Calculations on the reaction HCOOH* → HCOO* + H* on Ru(10-15) precovered with 2.2 tmm per nm² (1.35 nm² cell, tmm: trimethylenemethane) with harmonic transition-state theory on optB88-vdW//rev-vdW-DF2 (remark: the same calculation in rev-vdW-DF2 missed its lab check on clean surfaces' barriers; the layer has a lower arrangement that the search missed; the barrier may be too high, as the path starts above the reactants' lowest state; counts from the reactant's rearranged layer; the top may be too high, as its layer is in a higher form than the reactant's; the search may have missed a lower arrangement of the layer; any barrier to entering the layer is left out) yield a log10 of the reactive sticking probability at 300 °C, assuming no blocking by the layer of 0.0. With DD-PBE0 on r2SCAN geometries, we obtain for an Au atom dissolved interstitially in amorphous InGaZnO₄ (charge q = +1, E_F − E_VBM = E_g/2, mean of the per-cell minimum-energy sites) (remark: not checked against measurements; a learned potential made the glass) a solution energy with a gas-phase Au atom as reference of -2.50 eV. Calculations on the aqueous cleavage of the Si-O bond of SiF-O at a corner of the cube Si8O12, whose other corners bear H (a cluster model of SiO2) by HF with H3O⁺ (associative reaction path, 1 M etchant as a preformed complex, 3 added explicit waters) with r2SCAN-D4/SMD//B3LYP-D4 (remark: this method missed its lab check; the change with temperature is unreliable) yield a log10(k_Eyring/s⁻¹) per bond at 80 °C with 1 mol/L pre-associated etchant of 0.1. Calculations on Zn₂SnO₄ (P₄₁₂₂) with 6.25% of the Sn atoms replaced by Ce (7.7×10²⁰ cm⁻³) (non-SOC calculation, ordered array of neutral impurities, host at its undoped r2SCAN lattice constants) with DFT (r2SCAN) (remark: not checked against measurements) yield a doping-induced valence band edge shift (aligned at the host cores) of 0.002 eV, a spectral weight retained by the valence band edge of 98 %, a cerium character of the valence band edge of 0.6 %, a host-core-aligned shift of the conduction band minimum (CBM) with doping of 0.101 eV, an unfolded spectral weight of the conduction band minimum of 94 % and a CBM weight on Ce of 0.7 %.